According to PBEsol on rescaled r²SCAN geometries, He bound to a monovacancy in wolfram in Pm3̄n, no. 223 (the lowest of the inequivalent W sites) (remark: not checked against measurements) has a log10 of the vacancy concentration per host atom required to trap 50% of the He at 100 °C of -50.3, a log10 of the vacancy concentration per host atom required to trap 50% of the He at 400 °C of -27.5 and a log10 of the vacancy concentration per host atom required to trap 50% of the He at 800 °C of -16.8.
At the RPBE on rescaled r²SCAN geometries level, helium trapped by the osmium vacancy in OsAl in Pm3̄m, no. 221 (remark: not checked against measurements) shows a log10 of the vacancy concentration per host atom required to trap 50% of the He at 100 °C of -45.6, a log10 of the vacancy concentration per host atom required to trap 50% of the He at 400 °C of -25.2 and a log10 of the vacancy concentration per host atom required to trap 50% of the He at 800 °C of -15.8.